[GGA-PBEsol] amorphous SiO2 slab bearing 4.1 OH per square nanometer of surface, band of the Si-O stretch of O bonded to Hf and Si (mixed with the Hf-O stretch of O bonded to Hf and Si; motion of the slab's own bonds; one mode per cell) at the reacting site before the step O-H* + O-HfBr3* → (O)2HfBr2* + HBr (earlier: HfBr4 binds at O-H and loses Br as HBr), 1.5 nm² cell (remark: not checked against measurements; one small patch, and a learned potential made the glass; rough, from few k-points): in-plane infrared intensity I_x + I_y per cell = 470 km/mol